Calculated properties

PBE run on Zn₂HfGeO₆ in R3 (remark: doubtful: it includes the strain energy of another functional's geometry) finished: formation enthalpy = -2.01 eV per atom
LDA run on β-molybdenum(IV) telluride, 2D slab, 1 layer (remark: doubtful: it includes the strain energy of another functional's geometry) finished: formation enthalpy = -0.22 eV per atom